According to GGA-PBEsol, a V$_{\mathrm{Hf}}^{×}$ center in HfMoN$_{2}$ (hafnium molybdenum nitride) in P-6m2 (supercell size: 32 atoms) has a mean density of states in a window of roughly ±0.4 eV centred on E$_{F}$ of 0.489 states/eV per atom.
At the MACE-MPA-0+D3(BJ) (machine-learned potential) level, Al2AsPO8 in I-4 shows a volume per atom of 16 Å3/atom.